DFT-r2SCAN gives CrRb3O3F3 (R3) (lattice fixed to that of Rb3MoO3F3) (remark: without LO-TO splitting) a highest zone-center phonon frequency of 902 cm-1.